Calculated properties

LDA gives a neutral vacancy on the Si sublattice (V_Si) (site 2 of 2) in SnSi2Ge3 (P3m1, trigonal) (24-atom cell) an average DOS within approximately ±0.4 eV of the Fermi level of 0.202 states/eV per atom.

rVV10 gives a neutral vacancy on the Pt sublattice (V_Pt) in PdPtSe4 (P2/m, monoclinic) (24-atom cell) (remark: doubtful: the cell, or its vacuum, may be too small for this result) an average DOS within approximately ±0.4 eV of the Fermi level of 0.454 states/eV per atom.

rVV10 predicts that Pt4Te5S3 (P3m1, trigonal) has an average DOS within approximately ±0.4 eV of the Fermi level of 0.356 states/eV per atom and an energy relative to the composition-weighted average of PtS2 and PtTe2 in their P-3m1 forms of 46.97 meV/atom.

PBE predicts that Pb substituting for Sb in Ta3Sb (Pm-3n) (1 in 8) has an average DOS within approximately ±0.4 eV of the Fermi level of 0.510 states/eV per atom.